{"formula": "organosilicate glass (SiCOH) with one methyl group to each Si (modelled as Si22C22O33H66)", "case": "one H2O molecule, at one cell's bottleneck, centred 1.65 Å from the nearest atom of the undisturbed glass, closest contact H to H 2.07 Å", "xc": "transition-state theory on r2SCAN+rVV10", "remark": "not checked against measurements; the glass is a bond-switching model; a lower path may be missing; uncertain by an order of magnitude or more; a real film may be far more permeable", "base-10 logarithm of the gas permeability of that cell in mol/(m·s·Pa) at 200 °C in the dilute limit": -13.9, "base-10 logarithm of the gas permeability of that cell in mol/(m·s·Pa) at 400 °C in the dilute limit": -14.0}
{"formula": "alpha-quartz SiO₂", "sg": "P3₂21", "case": "P_Si-Ga_Si associate, charge 0", "xc": "DFT (r2SCAN)", "remark": "such values missed their lab check", "initial-state chemical shift of the oxygen 1s binding energy for one atom 0.6 Å from the centre of the defect, referenced to the perfect lattice [eV]": 0.51, "initial-state O 1s core-level binding-energy shift relative to the perfect crystal (single atom 2.3 Å from the defect center, lower value of the 2 inequivalent sites at that distance) [eV]": -0.94, "initial-state O 1s core-level binding energy shift relative to the pristine crystal for an atom 2.3 Å from the defect center (higher value of 2 inequivalent site types at that distance) [eV]": 1.41, "initial-state chemical shift of the oxygen 1s binding energy for one atom 2.6 Å from the centre of the defect, referenced to the perfect lattice [eV]": 1.41, "initial-state chemical shift of the oxygen 1s binding energy for one atom 2.7 Å from the centre of the defect, referenced to the perfect lattice [eV]": -0.95, "initial-state chemical shift of the oxygen 1s binding energy for one atom 2.8 Å from the centre of the defect, referenced to the perfect lattice [eV]": 1.37}
{"formula": "pristine W(110)", "case": "reaction OctSH → C8H17S* + H* (by C-H scission; OctSH = 1-octanethiol), 1.48 nm² cell, gas at 10 Pa", "xc": "transition-state theory on r2SCAN+rVV10", "remark": "this method missed its lab check on sticking probabilities; crowded by its periodic images; with estimated vibrations", "log10(r_net / s⁻¹) per site at 150 °C, competing reactions neglected": 3.5, "log10(r_net / s⁻¹) per site at 250 °C, competing reactions neglected": 4.2, "log10(r_net / s⁻¹) per site at 350 °C, competing reactions neglected": 4.2, "log10(r_net / s⁻¹) per site at 450 °C, competing reactions neglected": 4.2}
{"formula": "zinc-blende SiGe", "sg": "F-43m", "case": "Y on Si's site, an ordered alloy, in its lowest form at each charge", "xc": "hybrid DFT (HSE06)", "remark": "not checked against measurements", "CTL (0/-1) referenced to the valence band edge, cell volume changed hydrostatically by -1.5% [eV]": 0.303, "CTL (0/-1) referenced to the valence band edge, cell volume changed hydrostatically by +1.5% [eV]": 0.363, "defect level E(0/-1) − Ev in the most stable orientation, uniaxially stressed along [110] to +1% strain [eV]": 0.291}
{"formula": "θ-Al₂O₃", "sg": "C2/m", "case": "point defect Vac_Al, charge -2, spin 1/2, on the Al site with 4 O at a mean 1.77 Å, about Cs symmetry, nucleus: Al with 4 O at 1.75 to 1.77 Å, 4.31 Å from the atom with the most spin, mean of 2 alike", "xc": "hybrid DFT (HSE06)", "remark": "the sign means little, as η is near 1", "²⁷Al quadrupolar coupling constant [MHz]": 5.52, "EFG asymmetry (Vxx − Vyy)/Vzz": 0.93}
{"formula": "(010) YF₃ surface", "case": "ligand transfer F* + Hhfac → hfac* + HF, which hands hfac to a top Y atom (originally bonded to 8 F), 1.66 nm² cell", "xc": "ωB97M-V//r2SCAN+rVV10", "remark": "r2SCAN+rVV10 missed its lab check on barriers; the product has a lower form", "overall activation energy with desorption included, taken as the largest climb from any state to a later one [eV]": 1.36}
{"formula": "low-density a-InGaZnO₄ (ρ = 5.24 g/cm³)", "case": "O atom (bonded to 2 In and 1 Ga; 2.82 Å from the defect) at an O vacancy (charge 0; the missing O was bonded to 2 Ga and 2 Zn; nearest metals Ga at 1.5 Å, Ga at 1.6 Å, Zn at 2.5 Å, Zn at 3.3 Å and Zn at 3.6 Å)", "xc": "HSE06 on r2SCAN geometries", "remark": "such values missed their lab check; a learned potential made the glass", "¹⁷O quadrupolar coupling constant C_Q [MHz]": 4.83}
{"formula": "wurtzite Al0.75Sc0.25N with La on 16.7% of the cation sites", "case": "stress-free, one quasi-random Al28Sc12La8N48 cell", "xc": "hybrid DFT (HSE06)", "remark": "not checked against measurements", "lattice parameter a [Å]": 3.369, "c lattice parameter [Å]": 5.202}
{"formula": "O_i defect in amorphous Ga-Zn oxide, cation ratio Ga:Zn = 1:5", "case": "at a site where it rests at charge 0 as a peroxide ion, with O bonded to Zn at 2.01 Å, Zn at 2.05 Å, Zn at 2.08 Å, and O bonded to Zn at 2.00 Å, Zn at 2.14 Å", "xc": "HSE06 (relaxed in HSE06)", "remark": "a learned potential made the glass; not checked against measurements, and a related check on crystals missed; the RPA puts such levels lower in energy; one site in one model; includes a lasting rearrangement of the glass", "(2−/0) transition level below the conduction band [eV]": 1.13}
{"formula": "Si vacancy on the Rh/Si-terminated (101) surface of MnP-type RhSi", "case": "top atoms shifted to the lowest form found in the cut's own cell", "xc": "DFT (PBEsol)", "remark": "the same calculation in r2SCAN missed its lab check on pure metals' adatoms", "migration barrier along [010] [eV]": 0.56, "activation energy for diffusion along [010] (formation + migration), stoichiometric crystal at 300 °C [eV]": 1.54}
{"formula": "bare Rh(111)", "case": "O atom (bonded to H and C) of intact adsorbed HCOOH, coverage 1.01 per nm²", "xc": "r2SCAN+rVV10", "remark": "at best metastable, as a reacted form is lower", "interatomic distance between bonded O and H atoms [Å]": 1.01, "interatomic distance between bonded O and C atoms [Å]": 1.30, "Δz above the uppermost heavy atom of the adsorbate-free surface [Å]": 3.0}
{"formula": "reaction Mo((CH3)3CN)2(N(CH3)2)2(g) + 4 Si2Cl6(g) → MoSi2(s) + 6 SiCl4(g) + 2 CH3C(CH2)CH3(g) + 4 HCN(g) + 5 H2(g)", "xc": "ωB97M-V with measured sublimation enthalpies and rev-vdW-DF2's formation energy of the solid", "remark": "this method missed its lab check", "enthalpy of reaction at 298 K [eV]": 3.55}
{"formula": "cyclo[C(CH2CH3)(SiI)CHCHCHCH] adsorbed on Ni-terminated δ-Ni2Si(100) (axes b < a < c)", "xc": "rev-vdW-DF2", "remark": "this method missed its lab check", "E_f (vs. CH₄(g), SiH₄(g), HI(g), H₂(g)) [eV]": 3.64}
{"formula": "HF/a-HfO₂ at 6.7 HF adsorbed per nm², with 6.7 OH per nm² before adsorption", "case": "removal of one surface atom as H2O(g), 1.20 nm² cell", "xc": "RPBE//r2SCAN+rVV10", "remark": "not checked against measurements; a rebuilt layer, which a real surface needn't reach; an upper bound; one patch of a glass that a learned potential made", "energy required for removal at the least strongly held site found, any ligands being taken from the surface [eV]": 0.44}
{"formula": "an O vacancy near the interface of amorphous Al2O3 on amorphous InGa3Zn2O8", "case": "2.8 Å into the amorphous InGa3Zn2O8 from interface 2, at a site bonded to 3 Ga + 1 Zn", "xc": "DFT (r2SCAN)", "remark": "one site in one model; one charge is only metastable; the glass itself may hold the carrier; a lower structure may be missing; the same calculation in HSE06 missed its lab check", "(+2/0) charge transition level above the VBM of amorphous InGa₃Zn₂O₈ [eV]": 2.26}
{"formula": "unsaturated bond on Si coordinated by two Si atoms and one O atom close to where the HfO₂/SiO₂ film meets the Si(001) surface (model 2)", "case": "0.6 Å into the Si from interface 4, the lower (001) face of Si against SiO2", "xc": "HISS", "remark": "one site in one model; one charge is only metastable; the same calculation in HSE06 failed its lab check", "ε(0/-1) − E_VBM, Si [eV]": 1.49}
{"formula": "organosilica glass (SiCOH) with Si:CH3 = 3:1 (model composition Si₃₀C₁₀O₅₅H₃₀)", "case": "reaction Si-O + HF → Si-F + H-O of one molecule with one Si-O bond, at the bond with the lowest transition state found", "xc": "r2SCAN on r2SCAN+rVV10 geometries", "remark": "barely checked against measurements; the glass is a bond-switching model; probably about 0.2 eV too low, to judge by coupled cluster on molecules", "barrier to reaction from the molecule's energetically most favourable state beside the bond [eV]": 0.95}
{"formula": "gas-phase bond fission of RhF₂Cl yielding RhF₂ + Cl", "xc": "CCSD(T)//ωB97X-D3(BJ)", "remark": "not checked against measurements", "bond dissociation energy at 0 K [eV]": 1.98}
{"formula": "Mg/Si co-substituted wurtzite GaN with cation-site fractions of 16.7% Mg and 16.7% Si", "case": "(0001) film at 0% biaxial strain, one quasi-random Ga32Mg8Si8N48 cell, single domain", "xc": "r2SCAN+rVV10", "clamped-ion piezoelectric constant e33 [C/m2]": -0.71, "e33, ionic part [C/m2]": 1.63, "clamped-ion elastic stiffness C33 [GPa]": 461}
{"formula": "Sr/Zr co-substituted wurtzite AlN with cation-site fractions of 4.17% Sr and 4.17% Zr", "case": "stress-free, one quasi-random Al44Sr2Zr2N48 cell", "xc": "hybrid DFT (HSE06)", "open-circuit longitudinal sound velocity along the c axis [km/s]": 10.05}
{"formula": "4H-SiC", "sg": "P6₃mc", "case": "point defect Zn_Si, 4H polytype, hexagonal (h) Si site, charge -2", "xc": "DFT (PBEsol)", "remark": "from a small supercell, whose images affect the defect strongly", "radial distance R of the 3 nearest C atoms from Zn [Å]": 2.01, "k_stretch(Zn–C) for the 3 nearest C atoms [eV/Å²]": 6.9, "4th shortest Zn–C interatomic distance [Å]": 2.03, "bond-stretching force constant k between Zn and its 4th closest C atom [eV/Å²]": 6.1}
{"formula": "Pd on Mo's site in free-standing monolayer 2H-MoS2", "xc": "hybrid DFT (HSE06)", "equilibrium charge state at midgap [e]": 0.00, "stable charge state, max. [e]": 1, "q_min (stable charge states) [e]": -1}
{"formula": "an isolated pair of neutral Ge and Tc atoms", "case": "lowest electronic state found, relative to the separate atoms", "xc": "scalar-relativistic ωB97M-V", "remark": "not checked against measurements", "E_int at R = 1.3 Å [eV]": 38.89, "E_int at R = 1.4 Å [eV]": 23.75, "E_int at R = 1.5 Å [eV]": 13.91, "E_int at R = 1.6 Å [eV]": 7.455, "E_int at R = 1.8 Å [eV]": 0.596, "E_int at R = 2 Å [eV]": -1.858}
{"formula": "NH₃ adsorbed on Mo(110) already carrying 1.1 C₆H₆ adsorbates per square nanometre", "case": "1.75 nm² cell", "xc": "RPBE//rev-vdW-DF2", "remark": "the same calculation in rev-vdW-DF2 missed its lab check on clean surfaces", "adsorption energy ΔE_ads (exothermic negative) [eV]": -0.56}
{"formula": "HfZrO₄", "sg": "Pc", "case": "N_O-Al_Hf associate, an ordered alloy, in its lowest form at each charge", "xc": "DD-r2SCAN", "remark": "the supercell may bias an open shell's anisotropy; not checked against measurements", "∂E^f/∂ε_biax, (001) plane, tensile ε > 0, q = +1, EF = VBM [meV/%]": -10, "strain sensitivity of the charged-state formation energy at the VBM, q = +1, uniaxial tensile stress along [100], signed per unit tensile strain [meV/%]": 2}
{"formula": "amorphous carbon-doped silicon oxide (SiCOH) with a methyl/Si molar ratio of two thirds (represented by Si₂₇C₁₈O₄₅H₅₄)", "case": "one CH4 molecule, at one cell's bottleneck, centred 1.77 Å from the nearest atom of the undisturbed glass, closest contact H to H 2.15 Å, at the transition state", "xc": "r2SCAN+rVV10", "remark": "the glass is a bond-switching model; the gas only turns or shifts at the saddle; one of the path's saddles is unconfirmed, so the barrier may be too low; a lower path may be missing; the top is approximate, as no saddle converged", "net Bader charge on the molecule [e]": 0.00, "greatest distance between bonded atoms of the molecule [Å]": 1.092, "maximum host-atom displacement [Å]": 1.39, "strain energy of the glass network [eV]": 0.21}
{"formula": "gas-phase bond fission of GaCl₂Br yielding GaCl₂ + Br", "xc": "r2SCAN-D4//ωB97X-D3(BJ)", "remark": "not checked against measurements", "bond dissociation energy at 0 K [eV]": 3.53}
{"formula": "CuAl₂", "sg": "I4/mcm", "case": "Br hopping between interstitial positions, at the highest saddle for diffusion in three dimensions, Br next to 4 Al and 4 Cu, host Al displaced off the lattice sites", "xc": "DFT (r2SCAN)", "Br LVM energy (lowest of 3 modes, fixed host) [meV]": 12, "second-lowest of the three local vibrational mode energies of Br (host atoms fixed) [meV]": 15, "energy of the highest of the three local vibrational modes of Br in a frozen host lattice [meV]": 24}
{"formula": "amorphous indium zinc oxide with an atomic In:Zn ratio of 1:5", "case": "O atom (bonded to 4 Zn; to 5 Zn without the defect; 2.55 Å from the defect) at an O vacancy (charge +2; the missing O was bonded to 4 Zn; nearest metals Zn at 2.1 Å, Zn at 2.5 Å, Zn at 2.6 Å, Zn at 2.7 Å and Zn at 3.7 Å)", "xc": "DFT (r2SCAN)", "remark": "such values missed their lab check; a learned potential made the glass; includes a lasting rearrangement of the glass", "¹⁷O quadrupolar coupling constant C_Q [MHz]": 4.01, "electric-field-gradient (EFG) asymmetry η": 0.33}
{"formula": "free pair of neutral chlorine and zirconium atoms", "case": "lowest electronic state found, spin-unrestricted", "xc": "scalar-relativistic MP2", "remark": "unlike r2SCAN's", "difference between the numbers of majority- and minority-spin electrons at 0.35 Å": 3, "difference between the numbers of majority- and minority-spin electrons at 1 Å": 1, "difference between the numbers of majority- and minority-spin electrons at 1.3 Å": 1}
{"formula": "isolated slab with 2 metal-atom layers built from bulk ferroelectric Pca21 ZrO₂ in the (001) orientation", "case": "polar axis c, with 1 × (F⁻ added on the positive face and O replaced by F on the negative face) per 27 Å² cell, faces named by its polarization as cut", "xc": "HSE06 on r2SCAN+rVV10 geometries", "remark": "not checked against measurements; the film left that phase as it relaxed, and what it became depends on the search; the k-mesh can miss a band edge", "ionisation energy of the positively polarised face [eV]": 9.59, "ionisation potential at the negatively polarised face [eV]": 8.65, "P+ surface electron affinity [eV]": 4.30, "electron affinity χ of the negatively poled surface [eV]": 3.37, "theoretical Eg (counting any surface states) [eV]": 5.28}
{"formula": "diamond cubic Si", "sg": "Fd-3m", "case": "Au on Si's site next to N on Si's site, charge 0, C3v symmetry", "xc": "RPBE at r2SCAN's lattice", "remark": "the ground state's spin is unsure; another spin is lower in r2SCAN", "average distance between the defect N and its 3 neighbouring Si atoms in a supercell of 64 lattice sites sampled at a single k-point [Å]": 1.870}